DFT results

| formula | space group | theory | result |
|---|---|---|---|
| Cs3VCl2F4 | P4/mmm | r²SCAN+U | volumetric mass density 4.17 g/cm^3 |
| CsOCN | Ima2 | DFT-HSE06 | calculated min. direct gap 5.99 eV |